Simulation summary

- 350 °C-annealed GaAs with a GaP content of 50% and beryllium doping of 10^18.5 cm⁻³ (growth conditions: 480 °C, anion share 0.6, 10^−3.5 bar hydrogen): our DFT code (r2SCAN) log10 of the holes per cm³ 18.49, supersaturation -0.348 eV
- SnS, doped with 10^19.42 cm⁻³ Na and 10^20.7 cm⁻³ Ge, grown at 200 °C with anion share 1: our DFT code (r2SCAN) log10 of the holes per cm³ 19.43, log10 of the solubility per cm³ 19.20, supersaturation 0.0372 eV
- crystal of GaAs with zinc doping of 10^18.3 per cm³, thermally annealed at 475 °C following 550 °C growth at anion share 0.6 under hydrogen at 10^−1 bar: our DFT code (r2SCAN) log10 of the holes per cm³ 18.30, supersaturation -0.738 eV
- Nb-doped MoS2 (10^19.5 cm⁻³) grown at 900 °C with an anion share of 1: VASP (PBEsol) log10 of the holes per cm³ 19.04, acceptor level 0.0980 eV, supersaturation -0.742 eV